formula	symmetry	method	result
ThSbN	#129	DFT (r2SCAN)	calculated energy band gap 0.00 eV
AgTe₃	#14	DFT (r2SCAN)	ΔEf 0.04 eV atom⁻¹